Computed values

Cu<sub>5</sub>Zr [P6/mmm] was studied in optB88-vdW, where its near-Fermi-level density of states (DOS, window half-width ≈ 0.4 eV) equals 0.703 states/eV per atom.
Within PBEsol+SOC, the TiHoGe(001) surface [P4/nmm] (7.6 Å film) is found to have a near-Fermi-level density of states (DOS, window half-width ≈ 0.2 eV) of 1.566 states/eV per atom, a maximum spin magnetic moment on a single atom of 3.408 Bohr magnetons and a highest atom-resolved orbital moment m<sub>L</sub> in absolute value of 3.648 Bohr magnetons.